Computed values

YCo4Sn2Ge4 (No. 121), (100)-oriented surface, film thickness 9.8 Å | DFT (PBEsol) | N(E) within ~0.2 eV of EF 0.666 states/eV per atom
Rb3O4F (I4/mmm) | DFT-LDA | N(E) within ~0.2 eV of EF 1.288 states/eV per atom
Pd2AuBi (No. 225), (110)-oriented surface, film thickness 9.3 Å | SCAN+rVV10 (remark: doubtful) | N(E) within ~0.2 eV of EF 0.452 states/eV per atom
Zr4PtCu, film with its surfaces parallel to the (100) planes, ≈10 Å thick, Zr → Hf substitution at the outermost Zr sites | HSE06 hybrid DFT | N(E) within ~0.2 eV of EF 0.769 states/eV per atom
SmAgPb (No. 186), (10-10)-oriented surface, film thickness 8.5 Å | DFT (PBEsol) (remark: doubtful) | N(E) within ~0.2 eV of EF 3.865 states/eV per atom
Ti3Rh4Au (No. 166) | HSE06 hybrid DFT | N(E) within ~0.2 eV of EF 0.403 states/eV per atom
AuInSn2 (R3m), (11-20) surface, 8.7 Å film | DFT (PBEsol) (remark: doubtful) | N(E) within ~0.2 eV of EF 0.401 states/eV per atom
Ba4MgIn (No. 123), (110)-oriented surface, film thickness 12.0 Å | r²SCAN+SOC (remark: doubtful) | N(E) within ~0.2 eV of EF 1.090 states/eV per atom
Mg3LaY2Ir3 (Amm2), (010) surface, 18.8 Å film | HSE06 hybrid DFT | N(E) within ~0.2 eV of EF 0.375 states/eV per atom
Sr2SnSb2 (No. 127), (100)-oriented surface, film thickness 4.1 Å | r²SCAN+SOC | N(E) within ~0.2 eV of EF 1.184 states/eV per atom
PdIn2 (No. 140), (100)-oriented surface, film thickness 9.8 Å | BLYP | N(E) within ~0.2 eV of EF 0.403 states/eV per atom
CaIn2Ir4Sn4 (No. 121), (001)-oriented surface, film thickness 14.5 Å | r2SCAN meta-GGA | N(E) within ~0.2 eV of EF 0.426 states/eV per atom
Pt2CuZn (R-3m) | HSE06 hybrid DFT | N(E) within ~0.2 eV of EF 0.376 states/eV per atom | mean Fermi velocity ⟨vF⟩ 8.792 10⁵ m/s
ZrPtZnIn (No. 216), (110)-oriented surface, film thickness 9.3 Å | GAM (remark: doubtful) | N(E) within ~0.2 eV of EF 0.281 states/eV per atom
Sc5MnCu4 (No. 123), (110)-oriented surface, film thickness 9.0 Å | r²SCAN+rVV10 | N(E) within ~0.2 eV of EF 0.904 states/eV per atom | spin polarisation near the Fermi level -9.74 % | largest on-site spin moment 3.849 μ_B
VFe2Pt2 (C2/m), (110) surface, 9.5 Å film | DFT (PBEsol) (remark: doubtful) | N(E) within ~0.2 eV of EF 1.031 states/eV per atom | spin polarisation near the Fermi level -39.26 % | largest on-site spin moment 2.849 μ_B
Co7Cu (No. 44), (100)-oriented surface, film thickness 4.9 Å | DFT-LDA | N(E) within ~0.2 eV of EF 1.367 states/eV per atom | spin polarisation near the Fermi level -74.42 % | largest on-site spin moment 1.868 μ_B
Y4RuCu2Zn (No. 166), (11-20)-oriented surface, film thickness 4.9 Å | r²SCAN+D3(BJ) | N(E) within ~0.2 eV of EF 0.846 states/eV per atom
ErTiSi (P4/nmm), (100) surface, 4.0 Å film | DFT (PBEsol) | N(E) within ~0.2 eV of EF 3.294 states/eV per atom | spin polarisation near the Fermi level -61.57 % | largest on-site spin moment 2.453 μ_B
LuAgSn (P63mc), (10-10) surface, 8.0 Å film | HISS | N(E) within ~0.2 eV of EF 0.380 states/eV per atom
CaYPt2 (Amm2), (010) surface, 9.6 Å film | optB88-vdW | N(E) within ~0.2 eV of EF 0.577 states/eV per atom
WMoIrAg (No. 25) | HSE06 hybrid DFT | N(E) within ~0.2 eV of EF 0.597 states/eV per atom
RbAgInCl6 (No. 5), (100)-oriented surface, film thickness 3.5 Å | r2SCAN meta-GGA | N(E) within ~0.2 eV of EF 0.415 states/eV per atom
BaRh2Zn2 (I4/mmm) | HISS | N(E) within ~0.2 eV of EF 0.231 states/eV per atom
MnFe7 (No. 65), (100)-oriented surface, film thickness 6.9 Å | HSE06 hybrid DFT | N(E) within ~0.2 eV of EF 0.323 states/eV per atom | spin polarisation near the Fermi level -6.74 % | largest on-site spin moment 4.152 μ_B
MgZrZn2 (No. 123), (110)-oriented surface, film thickness 6.5 Å | r²SCAN+SOC | N(E) within ~0.2 eV of EF 0.718 states/eV per atom
V (Pm-3n), (001) surface, 8.9 Å film | r²SCAN+D3(BJ)-ATM | N(E) within ~0.2 eV of EF 1.382 states/eV per atom
Sr2Au2Bi, film with its surfaces parallel to the (110) planes, about 14 Å thick, orientation given in the ordered crystal's axes, with barium in place of the outermost strontium | HSE06 hybrid DFT | N(E) within ~0.2 eV of EF 0.274 states/eV per atom
Zr2B (R3m), (11-20) surface, 9.5 Å film | r2SCAN meta-GGA (remark: doubtful: the cells may differ in a second way, such as a distortion that only some of them made, so their differences needn't come from the stated change) | N(E) within ~0.2 eV of EF 0.876 states/eV per atom
YbFe2 (No. 194), (10-10)-oriented surface, film thickness 8.6 Å | r2SCAN meta-GGA (remark: 4f moments left out) | N(E) within ~0.2 eV of EF 0.796 states/eV per atom | spin polarisation near the Fermi level -58.37 % | largest on-site spin moment 2.746 μ_B
Rh5CuAl4 (No. 123), (110)-oriented surface, film thickness 4.2 Å | r2SCAN meta-GGA | N(E) within ~0.2 eV of EF 0.616 states/eV per atom
TaPd2Cu (No. 123) | DFT (PBEsol) | N(E) within ~0.2 eV of EF 0.578 states/eV per atom | mean Fermi velocity ⟨vF⟩ 4.656 10⁵ m/s